At the r2SCAN level, SnIn2O5(001) surface (space group Cmcm, no. 63) (film 10.5 angstroms in thickness) shows an ionization potential of 7.25 eV.
According to PBEsol, Al2BNAsP (space group Cm, no. 8) has a volume of 14.5 Å³ per atom.